Relaxed structures from a DFT study of an O vacancy near the interface of orthorhombic HfO2(100) on amorphous SiO2

They can include metastable forms and reference structures, such as a clean host or a free molecule. Learned potentials proposed many of the starting structures, and made any amorphous part.

A reaction's end (H2Hf50O173Si37), relaxed in r2SCAN under constraints:
262
Lattice="11.2608 0 0 0.0512 11.2991 0 0 0 25.829" pbc="T T T"
O 9.641 7.979 0.008
O 11.158 10.227 0.025
O 6.704 1.079 0.129
O 2.871 6.016 0.158
O 4.931 7.643 0.211
O 9.27 1.902 0.293
O 0.339 6.766 0.324
O 7.233 8.843 0.27
O 4.852 4.137 0.416
O 2.445 10.917 0.383
Hf 2.404 1.839 0.947
Hf 9.077 4.114 0.946
Hf 1.089 4.961 0.961
Hf 3.544 9.295 1.086
Hf 11.253 8.581 1.182
Hf 6.807 10.694 1.248
Hf 5.877 2.79 1.348
Hf 4.618 5.873 1.279
Hf 10.427 0.611 1.431
Hf 8.197 7.378 1.403
O 8.757 10.695 1.744
O 4.226 1.588 1.782
O 10.869 3.678 1.836
O 6.558 6.173 1.862
O 1.855 8.416 1.886
O 0.955 1.082 2.446
O 7.677 3.313 2.411
O 2.021 3.386 2.434
O 5.331 10.046 2.401
O 8.866 5.581 2.565
O 4.16 7.874 2.639
O 9.9 7.896 2.551
O 6.471 1.01 2.707
O 3.221 5.56 2.652
O 11.002 10.187 2.665
O 0.728 6.096 2.942
O 5.297 3.978 3.032
O 7.489 8.605 3.006
O 3.029 10.66 3.021
O 9.771 1.608 3.109
Hf 4.609 0.506 3.6
Hf 0.271 2.833 3.607
Hf 7.04 5.086 3.634
Hf 2.426 7.293 3.606
Hf 9.246 9.652 3.705
Hf 7.922 1.802 4.004
Hf 3.423 4.05 4.008
Hf 10.273 6.269 4.009
Hf 5.639 8.551 3.961
Hf 1.27 10.83 3.97
O 3.487 1.945 4.459
O 10.309 4.208 4.508
O 5.809 6.489 4.468
O 1.25 8.74 4.492
O 8.052 11.036 4.518
O 0.513 1.278 5.017
O 7.268 3.545 5.043
O 9.53 8.066 5.044
O 5.047 10.31 5.026
O 2.737 5.801 5.101
O 1.678 3.526 5.209
O 8.444 5.781 5.186
O 3.924 8.042 5.231
O 10.675 10.332 5.233
O 6.141 1.285 5.286
O 9.127 2.001 5.729
O 4.634 4.233 5.717
O 0.171 6.506 5.725
O 6.912 8.782 5.702
O 2.45 11.026 5.725
Hf 0.079 8.597 6.245
Hf 2.313 1.783 6.269
Hf 9.076 4.046 6.28
Hf 4.561 6.312 6.26
Hf 6.826 10.855 6.265
Hf 10.344 0.629 6.585
Hf 5.836 2.864 6.646
Hf 1.366 5.108 6.637
Hf 8.081 7.366 6.567
Hf 3.639 9.622 6.603
O 10.917 3.95 7.141
O 6.408 6.134 7.073
O 1.919 8.504 7.123
O 8.658 10.79 7.139
O 4.103 1.702 7.213
O 0.852 1.114 7.593
O 9.864 7.944 7.631
O 7.617 3.404 7.695
O 3.154 5.624 7.666
O 5.392 10.19 7.663
O 8.773 5.638 7.799
O 4.294 7.925 7.825
O 10.994 10.169 7.785
O 6.465 1.203 7.898
O 1.996 3.361 7.909
O 9.741 1.808 8.335
O 0.771 6.219 8.335
O 7.509 8.373 8.328
O 5.24 3.926 8.411
O 3.082 10.737 8.391
Hf 2.528 7.374 8.849
Hf 9.161 9.66 8.835
Hf 0.187 2.864 8.906
Hf 6.935 5.168 8.876
Hf 4.761 0.57 8.965
Hf 1.215 10.743 9.121
H 7.274 10.803 9.108
Hf 10.177 6.379 9.151
Hf 7.917 1.813 9.309
Hf 3.431 3.981 9.32
Hf 5.717 8.691 9.285
O 1.223 8.687 9.635
O 5.692 6.559 9.654
H 8.928 0.215 9.842
O 10.297 4.321 9.803
O 3.562 1.904 9.99
O 0.553 1.181 10.104
O 2.731 5.763 10.219
O 9.536 8.101 10.213
O 10.693 10.238 10.321
O 7.271 3.624 10.359
O 8.372 5.908 10.36
O 4.972 10.39 10.418
O 3.858 8.114 10.478
O 6.26 1.302 10.646
O 1.606 3.478 10.592
O 4.659 4.244 11.041
O 11.263 6.516 10.995
O 6.936 8.884 10.963
O 9.133 2.192 11.126
O 2.203 10.802 11.101
Hf 9.013 4.224 11.444
Hf 4.465 6.351 11.389
Hf 0.127 8.59 11.412
Hf 2.166 1.528 11.482
Hf 10.065 0.424 11.561
Hf 1.245 5.227 11.811
Hf 8.215 7.501 11.802
Hf 6.535 10.807 11.83
Hf 5.905 2.983 12.085
O 6.375 6.322 12.131
Hf 3.34 9.465 12.233
O 8.427 10.984 12.213
O 1.83 8.2 12.27
O 10.821 3.97 12.477
O 0.329 1.477 12.618
O 3.02 5.787 12.78
O 3.442 0.992 12.946
O 8.762 5.761 12.945
O 9.862 8.138 12.86
O 10.931 10.296 12.9
O 4.608 7.715 13.1
O 6.033 1.211 13.174
O 1.91 3.304 13.228
O 7.439 3.764 13.196
O 5.104 10.311 13.247
Si 0.302 2.88 13.394
Si 6.086 7.204 13.531
O 7.259 8.271 13.498
O 4.552 3.39 13.572
O 0.811 5.844 13.728
Si 4.705 0.51 13.849
Si 10.302 9.254 13.979
Si 7.799 5.12 14.107
O 2.672 9.877 14.103
Si 2.291 6.132 14.265
Si 3.17 3.526 14.354
O 6.476 5.994 14.586
O 0.304 8.696 14.799
O 11.008 2.716 14.852
O 2.917 4.912 15.136
O 2.559 7.452 15.131
Si 1.881 8.929 15.12
O 9.166 9.612 15.08
O 8.687 4.957 15.445
O 4.682 0.697 15.465
O 2.804 2.382 15.453
O 0.361 0.313 15.946
Si 11.015 1.785 16.171
Si 4.018 1.878 16.39
O 9.469 7.353 16.383
O 4.973 3.2 16.537
O 9.454 1.603 16.557
Si 9.181 8.945 16.577
O 1.814 9.534 16.644
Si 9.377 5.769 16.679
O 10.777 5.028 17.032
Si 0.576 10.466 17.108
O 0.537 2.632 17.305
O 7.43 3.111 17.264
O 7.76 9.154 17.383
O 10.426 9.664 17.351
Si 5.981 3.621 17.73
Si 8.631 2.203 17.808
O 3.592 1.454 17.897
Si 11.035 3.821 18.098
O 6.046 5.194 18.137
O 8.586 5.582 18.06
O 0.919 11.281 18.467
O 7.989 0.98 18.633
O 9.668 3.12 18.664
Si 7.057 8.922 18.857
O 5.523 2.783 19.033
Si 7.308 5.827 18.979
O 5.442 9.062 19.143
Si 4.218 1.885 19.348
O 0.664 4.322 19.322
O 7.304 7.396 19.279
O 1.254 6.904 19.665
Si 8.409 0.115 19.927
O 7.776 9.958 19.87
Si 0.327 10.947 19.934
O 10.041 11.297 19.988
O 4.702 0.567 20.12
O 0.514 9.366 20.081
O 3.27 2.684 20.408
O 7.456 5.071 20.393
Si 1.149 5.439 20.352
O 3.063 8.736 20.38
Si 1.531 8.234 20.555
Si 4.673 8.79 20.57
O 2.618 5.126 20.917
O 0.988 0.48 21.105
O 7.963 0.922 21.228
O 5.068 4.39 21.188
O 5.177 7.437 21.311
Si 3.558 3.939 21.431
O 0.164 5.518 21.64
Si 4.685 0.189 21.7
Si 6.574 4.639 21.674
O 5.066 9.92 21.67
O 1.076 7.928 22.084
O 7.208 3.282 22.25
O 3.258 0.44 22.35
Si 7.23 1.686 22.407
Si 1.688 0.683 22.532
O 5.74 1.077 22.54
O 6.496 5.792 22.812
Si 0.446 6.61 22.811
Si 5.451 7.034 22.861
O 3.381 3.706 23.03
O 1.402 2.161 23.13
O 4.071 6.696 23.616
O 1.226 10.901 23.638
O 10.347 6.763 23.662
O 6.158 8.234 23.716
O 8.095 1.416 23.753
O 1.604 6.192 23.842
Si 2.521 2.861 24.12
Si 2.81 6.952 24.637
O 3.32 1.74 24.943
O 2.637 8.48 25.139
Si 7.904 1.925 25.249
Si 5.862 8.681 25.223
Si 1.144 11.07 25.227
Si 10.143 6.431 25.25
O 1.879 3.577 25.485
O 10.639 4.782 25.502
O 7.412 3.424 25.607
O 5.19 10.105 25.612
O 0.587 1.238 25.752
O 8.597 5.885 25.795

A reaction's end (H2Hf50O173Si37), relaxed in r2SCAN:
262
Lattice="11.2608 0 0 0.0512 11.2991 0 0 0 25.829" pbc="T T T"
O 9.641 7.992 0.008
O 11.16 10.239 0.024
O 6.702 1.091 0.131
O 2.871 6.027 0.168
O 4.93 7.653 0.216
O 9.269 1.916 0.297
O 0.336 6.776 0.329
O 7.232 8.854 0.271
O 4.85 4.15 0.42
O 2.446 10.929 0.385
Hf 2.405 1.852 0.941
Hf 9.076 4.127 0.949
Hf 1.089 4.968 0.953
Hf 3.543 9.305 1.087
Hf 11.252 8.594 1.183
Hf 6.804 10.705 1.248
Hf 5.877 2.802 1.35
Hf 4.618 5.885 1.288
Hf 10.427 0.624 1.432
Hf 8.197 7.391 1.405
O 8.754 10.71 1.746
O 4.225 1.599 1.779
O 10.869 3.691 1.836
O 6.558 6.186 1.865
O 1.852 8.429 1.889
O 0.954 1.098 2.448
O 7.676 3.327 2.413
O 2.023 3.403 2.428
O 5.327 10.059 2.401
O 8.866 5.595 2.567
O 4.156 7.89 2.644
O 9.898 7.911 2.553
O 6.468 1.022 2.711
O 3.222 5.577 2.663
O 11 10.202 2.665
O 0.728 6.109 2.947
O 5.295 3.991 3.034
O 7.485 8.62 3.007
O 3.023 10.673 3.021
O 9.769 1.621 3.112
Hf 4.601 0.518 3.598
Hf 0.273 2.845 3.606
Hf 7.038 5.101 3.636
Hf 2.421 7.31 3.612
Hf 9.243 9.668 3.706
Hf 7.92 1.817 4.006
Hf 3.42 4.064 4.01
Hf 10.275 6.287 4.01
Hf 5.636 8.563 3.964
Hf 1.267 10.842 3.974
O 3.478 1.959 4.455
O 10.305 4.22 4.508
O 5.802 6.501 4.469
O 1.24 8.757 4.498
O 8.052 11.052 4.526
O 0.506 1.292 5.023
O 7.268 3.561 5.046
O 9.528 8.082 5.048
O 5.041 10.324 5.025
O 2.738 5.815 5.108
O 1.674 3.542 5.207
O 8.444 5.796 5.186
O 3.919 8.058 5.237
O 10.659 10.351 5.236
O 6.134 1.306 5.286
O 9.113 2.011 5.741
O 4.636 4.241 5.722
O 0.165 6.522 5.73
O 6.904 8.79 5.708
O 2.448 11.043 5.721
Hf 2.306 1.798 6.266
Hf 9.087 4.066 6.272
Hf 4.552 6.331 6.266
Hf 0.064 8.62 6.261
Hf 6.81 10.872 6.258
Hf 10.331 0.634 6.599
Hf 5.833 2.878 6.644
Hf 1.363 5.13 6.644
Hf 8.083 7.378 6.567
Hf 3.633 9.638 6.614
O 10.923 3.969 7.137
O 6.399 6.141 7.068
O 1.911 8.516 7.126
O 4.123 1.711 7.194
O 8.61 10.774 7.181
O 0.839 1.14 7.589
O 9.852 7.964 7.645
O 7.609 3.441 7.694
O 3.152 5.641 7.676
O 5.399 10.207 7.667
O 8.775 5.653 7.8
O 4.284 7.944 7.838
O 10.98 10.194 7.777
O 6.532 1.158 7.924
O 2.006 3.372 7.9
O 9.745 1.849 8.332
O 0.758 6.229 8.345
O 5.246 3.921 8.42
O 7.49 8.31 8.351
O 3.059 10.768 8.366
Hf 4.753 0.608 8.939
Hf 0.197 2.892 8.904
Hf 6.924 5.222 8.877
Hf 2.514 7.389 8.864
Hf 9.076 9.682 8.871
Hf 1.196 10.76 9.108
Hf 10.156 6.419 9.164
Hf 7.927 1.99 9.276
Hf 3.429 4.004 9.328
Hf 5.712 8.694 9.3
H 7.257 10.339 9.507
O 1.194 8.705 9.629
H 8.776 0.239 9.725
O 5.653 6.548 9.662
O 10.279 4.334 9.804
O 3.538 1.918 9.973
O 0.539 1.2 10.1
O 2.717 5.779 10.228
O 9.492 8.135 10.249
O 10.654 10.275 10.295
O 7.259 3.692 10.379
O 8.369 5.935 10.375
O 4.917 10.411 10.357
O 6.264 1.332 10.532
O 3.835 8.122 10.496
O 1.594 3.496 10.586
O 4.633 4.242 11.043
O 11.244 6.539 11
O 9.105 2.2 11.111
O 6.748 8.744 11.099
O 2.173 10.807 11.098
Hf 4.46 6.359 11.411
Hf 0.105 8.622 11.412
Hf 10.06 0.441 11.544
Hf 2.163 1.535 11.476
Hf 9.016 4.252 11.462
Hf 6.555 10.808 11.647
Hf 1.229 5.243 11.808
Hf 8.186 7.498 11.86
Hf 5.913 3.005 12.073
O 8.438 10.892 12.106
O 6.357 6.236 12.173
Hf 3.339 9.475 12.211
O 1.807 8.22 12.267
O 10.822 3.966 12.479
O 0.319 1.478 12.614
O 3 5.781 12.779
O 3.467 0.975 12.907
O 9.867 8.143 12.879
O 10.916 10.317 12.892
O 8.76 5.75 12.966
O 6.067 1.196 13.061
O 4.61 7.672 13.138
O 5.145 10.299 13.137
O 1.92 3.284 13.22
O 7.47 3.73 13.205
Si 0.308 2.878 13.397
O 4.569 3.377 13.562
Si 6.071 7.124 13.578
O 7.281 8.149 13.603
O 0.801 5.828 13.738
Si 4.759 0.485 13.769
Si 10.309 9.268 13.983
Si 7.801 5.086 14.128
O 2.718 9.863 14.103
Si 3.183 3.508 14.344
Si 2.284 6.115 14.27
O 6.448 5.897 14.623
O 0.325 8.729 14.793
O 11.028 2.711 14.86
O 2.918 4.889 15.128
O 2.551 7.434 15.135
Si 1.906 8.926 15.115
O 9.18 9.629 15.089
O 4.752 0.693 15.387
O 2.84 2.351 15.434
O 8.713 4.951 15.453
O 0.396 0.311 15.951
Si 11.042 1.778 16.18
Si 4.078 1.848 16.342
O 9.493 7.357 16.381
O 5.014 3.183 16.5
O 9.484 1.581 16.571
Si 9.201 8.948 16.581
O 1.845 9.526 16.642
Si 9.402 5.773 16.68
O 10.8 5.028 17.031
Si 0.608 10.457 17.107
O 7.462 3.112 17.243
O 0.56 2.631 17.311
O 7.783 9.156 17.392
O 10.455 9.659 17.351
Si 6.008 3.62 17.7
Si 8.649 2.199 17.807
O 3.66 1.416 17.852
Si 11.051 3.821 18.099
O 6.073 5.193 18.109
O 8.614 5.593 18.066
O 0.959 11.262 18.472
O 7.983 0.993 18.639
O 9.683 3.119 18.662
Si 7.07 8.925 18.861
O 5.545 2.789 19.005
Si 7.322 5.828 18.968
O 5.453 9.069 19.146
Si 4.247 1.879 19.312
O 0.671 4.326 19.327
O 7.306 7.396 19.278
O 1.261 6.909 19.67
O 10.001 0.011 19.947
Si 8.418 0.121 19.923
O 7.787 9.962 19.875
Si 0.336 10.946 19.929
O 4.731 0.574 20.109
O 0.506 9.366 20.102
O 3.286 2.684 20.36
O 7.462 5.071 20.383
Si 1.158 5.442 20.354
O 3.066 8.75 20.372
Si 1.537 8.239 20.559
Si 4.676 8.799 20.568
O 2.629 5.121 20.908
O 0.98 0.484 21.107
O 7.995 0.919 21.238
O 5.078 4.379 21.172
O 5.171 7.444 21.313
Si 3.568 3.925 21.404
O 0.176 5.521 21.646
Si 4.693 0.201 21.689
Si 6.58 4.638 21.662
O 5.063 9.928 21.67
O 1.1 7.926 22.093
O 7.221 3.285 22.243
O 3.263 0.465 22.329
Si 7.244 1.69 22.404
Si 1.692 0.69 22.528
O 5.754 1.082 22.531
O 6.494 5.792 22.801
Si 0.456 6.613 22.816
Si 5.45 7.035 22.86
O 3.388 3.689 23.004
O 1.398 2.166 23.129
O 4.074 6.696 23.623
O 1.243 10.907 23.639
O 10.355 6.775 23.663
O 6.158 8.233 23.719
O 8.099 1.425 23.758
O 1.607 6.191 23.854
Si 2.523 2.867 24.108
Si 2.813 6.957 24.642
O 3.32 1.749 24.939
O 2.638 8.487 25.141
Si 5.861 8.688 25.224
Si 1.147 11.081 25.227
Si 7.904 1.937 25.251
Si 10.143 6.443 25.251
O 1.883 3.59 25.473
O 10.637 4.792 25.501
O 7.411 3.436 25.61
O 5.19 10.114 25.61
O 0.588 1.25 25.751
O 8.596 5.898 25.796

A reaction's end (H2Hf50O173Si37), relaxed in r2SCAN under constraints:
262
Lattice="11.2608 0 0 0.0512 11.2991 0 0 0 25.829" pbc="T T T"
O 9.638 7.984 -0.002
O 11.151 10.235 0.02
O 6.695 1.085 0.134
O 2.865 6.02 0.166
O 4.926 7.646 0.21
O 9.261 1.907 0.296
O 0.331 6.766 0.322
O 7.228 8.848 0.27
O 4.842 4.139 0.424
O 2.439 10.922 0.381
Hf 2.403 1.845 0.938
Hf 9.071 4.118 0.945
Hf 1.081 4.957 0.947
Hf 3.54 9.299 1.081
Hf 11.25 8.586 1.173
Hf 6.799 10.698 1.246
Hf 4.614 5.879 1.281
Hf 10.421 0.618 1.43
Hf 5.871 2.792 1.353
Hf 8.196 7.381 1.396
O 8.749 10.703 1.745
O 4.221 1.587 1.777
O 10.864 3.676 1.831
O 6.557 6.173 1.855
O 1.849 8.42 1.885
O 0.95 1.089 2.443
O 7.673 3.316 2.413
O 2.02 3.396 2.425
O 5.323 10.052 2.395
O 9.898 7.902 2.541
O 8.867 5.585 2.556
O 4.157 7.885 2.635
O 6.462 1.015 2.719
O 3.231 5.571 2.667
O 10.997 10.193 2.658
O 0.732 6.097 2.937
O 5.292 3.974 3.039
O 7.485 8.608 3.006
O 3.019 10.665 3.02
O 9.763 1.609 3.119
Hf 4.593 0.509 3.599
Hf 0.271 2.831 3.604
Hf 7.032 5.088 3.625
Hf 2.424 7.303 3.606
Hf 9.24 9.661 3.7
Hf 7.914 1.804 4.015
Hf 3.414 4.054 4.01
Hf 10.28 6.277 3.995
Hf 5.636 8.559 3.959
Hf 1.258 10.836 3.97
O 3.473 1.95 4.457
O 10.305 4.206 4.503
O 5.801 6.497 4.459
O 1.239 8.744 4.493
O 8.046 11.041 4.525
O 0.501 1.281 5.015
O 7.265 3.554 5.049
O 9.533 8.069 5.03
O 5.045 10.316 5.015
O 2.727 5.807 5.112
O 1.669 3.531 5.209
O 8.443 5.781 5.155
O 3.914 8.053 5.22
O 10.661 10.339 5.228
O 6.139 1.3 5.309
O 4.625 4.235 5.719
O 0.152 6.493 5.73
O 6.901 8.781 5.723
O 2.441 11.039 5.719
O 9.103 2 5.768
Hf 2.292 1.79 6.27
Hf 9.087 4.063 6.255
Hf 4.544 6.33 6.258
Hf 0.067 8.606 6.254
Hf 6.813 10.864 6.274
Hf 8.085 7.341 6.527
Hf 10.31 0.603 6.606
Hf 5.817 2.886 6.648
Hf 3.623 9.632 6.598
Hf 1.358 5.11 6.65
O 6.396 6.096 7.028
O 10.906 3.915 7.146
O 1.919 8.494 7.114
O 4.113 1.728 7.193
O 8.633 10.741 7.151
O 0.808 1.134 7.58
O 9.851 7.938 7.617
O 5.358 10.214 7.633
O 7.611 3.451 7.701
O 3.154 5.636 7.679
O 8.795 5.632 7.771
O 4.304 7.943 7.821
O 10.986 10.154 7.768
O 1.994 3.363 7.914
O 6.518 1.167 7.956
O 0.772 6.222 8.338
O 9.697 1.705 8.442
O 5.252 3.936 8.43
O 7.517 8.128 8.362
O 3.049 10.778 8.37
Hf 9.04 9.578 8.834
Hf 0.182 2.862 8.924
Hf 6.928 5.284 8.867
Hf 2.534 7.406 8.855
Hf 4.731 0.612 8.954
H 7.222 10.224 9.039
Hf 1.176 10.769 9.108
Hf 10.178 6.392 9.152
Hf 7.866 2.091 9.274
Hf 3.427 4.021 9.331
Hf 5.762 8.744 9.274
O 1.204 8.716 9.62
O 5.663 6.589 9.668
O 10.26 4.315 9.792
O 3.557 1.942 9.999
O 0.606 1.211 10.085
O 2.727 5.813 10.231
O 9.571 8.109 10.226
O 10.611 10.327 10.3
H 8.439 11.167 10.339
O 7.244 3.76 10.376
O 8.394 5.952 10.369
O 5.041 10.454 10.351
O 3.88 8.178 10.48
O 6.282 1.403 10.582
O 1.591 3.519 10.586
O 4.628 4.289 11.046
O 11.273 6.532 10.995
O 6.994 8.929 11.001
O 9.084 2.212 11.103
O 2.198 10.807 11.087
Hf 4.455 6.401 11.404
Hf 0.137 8.645 11.395
Hf 2.152 1.536 11.477
Hf 9.016 4.264 11.467
Hf 9.944 0.412 11.637
Hf 6.68 10.915 11.735
Hf 1.246 5.255 11.822
Hf 8.231 7.518 11.836
Hf 5.89 3.047 12.079
O 6.375 6.33 12.132
O 1.843 8.231 12.248
Hf 3.362 9.505 12.223
O 10.816 3.986 12.484
O 0.281 1.485 12.585
O 8.43 11.093 12.605
O 3.023 5.796 12.798
O 3.438 0.951 12.926
O 9.892 8.149 12.864
O 10.965 10.291 12.884
O 8.768 5.773 12.968
O 6.031 1.266 13.097
O 4.621 7.729 13.118
O 5.191 10.338 13.123
O 1.899 3.278 13.225
O 7.448 3.776 13.197
Si 0.286 2.873 13.387
Si 6.092 7.196 13.546
O 7.296 8.224 13.549
O 4.534 3.396 13.56
O 0.811 5.851 13.742
Si 4.747 0.501 13.779
Si 10.338 9.261 13.985
Si 7.798 5.123 14.123
O 2.747 9.862 14.118
Si 2.293 6.122 14.283
Si 3.156 3.507 14.354
O 6.456 5.968 14.591
O 0.353 8.715 14.794
O 11.008 2.695 14.851
O 2.892 4.883 15.146
O 2.582 7.436 15.148
Si 1.93 8.925 15.126
O 9.212 9.604 15.097
O 4.736 0.687 15.401
O 2.826 2.347 15.443
O 8.688 4.96 15.457
O 0.39 0.296 15.945
Si 11.032 1.762 16.171
Si 4.065 1.846 16.35
O 9.505 7.343 16.393
O 5.006 3.179 16.508
O 9.476 1.563 16.571
Si 9.219 8.934 16.589
O 1.859 9.529 16.65
Si 9.398 5.761 16.687
O 10.794 5.006 17.023
Si 0.615 10.453 17.11
O 7.458 3.097 17.247
O 0.554 2.615 17.3
O 7.798 9.143 17.396
O 10.47 9.645 17.363
Si 6.005 3.608 17.706
Si 8.645 2.182 17.807
O 3.647 1.414 17.86
Si 11.048 3.802 18.093
O 6.075 5.181 18.116
O 8.617 5.576 18.074
O 0.958 11.268 18.47
O 7.981 0.978 18.643
O 9.682 3.101 18.661
Si 7.077 8.912 18.861
O 5.543 2.775 19.011
Si 7.325 5.814 18.975
O 5.459 9.052 19.142
Si 4.242 1.869 19.318
O 0.67 4.309 19.32
O 7.313 7.383 19.281
O 1.254 6.895 19.66
Si 8.419 0.107 19.927
O 7.787 9.948 19.88
Si 0.339 10.939 19.926
O 10.052 11.293 19.951
O 4.721 0.559 20.108
O 0.519 9.36 20.089
Si 1.155 5.428 20.346
O 3.284 2.673 20.369
O 7.464 5.06 20.391
O 3.071 8.724 20.364
Si 1.538 8.224 20.549
Si 4.68 8.781 20.563
O 2.627 5.113 20.902
O 0.98 0.477 21.106
O 7.996 0.906 21.241
O 5.077 4.373 21.172
O 5.177 7.429 21.311
Si 3.566 3.92 21.404
O 0.175 5.506 21.639
Si 4.689 0.184 21.687
Si 6.577 4.627 21.667
O 5.06 9.912 21.665
O 1.094 7.914 22.082
O 7.215 3.271 22.245
O 3.261 0.446 22.332
Si 7.24 1.675 22.404
Si 1.69 0.681 22.526
O 5.75 1.065 22.527
O 6.491 5.778 22.808
Si 0.453 6.601 22.808
Si 5.451 7.024 22.86
O 3.387 3.687 23.005
O 1.4 2.158 23.124
O 4.071 6.69 23.621
O 1.234 10.901 23.637
O 10.352 6.762 23.654
O 6.159 8.224 23.716
O 8.091 1.412 23.761
O 1.605 6.183 23.848
Si 2.523 2.86 24.106
Si 2.809 6.949 24.639
O 3.319 1.741 24.937
O 2.631 8.479 25.137
Si 10.138 6.434 25.242
Si 5.859 8.682 25.219
Si 1.139 11.077 25.224
Si 7.896 1.928 25.251
O 1.88 3.582 25.469
O 10.632 4.781 25.496
O 7.404 3.428 25.609
O 5.186 10.107 25.604
O 0.583 1.245 25.749
O 8.593 5.89 25.788
